Simulation summary

r2SCAN gives ordered MnSn0.5Ge0.5 (P21/m) a formation energy of -0.1 eV per atom. HSE06 predicts that Sn3Pb5TiCs12S4 (P1) has a computed band gap of 1.2 eV. r2SCAN+U gives Fe3BaAsO7 (R-3m) a magnetic moment of 0.0 μB per atom. HSE06 gives Mn3(P2S6)S (P3m1) a computed band gap of 1.6 eV.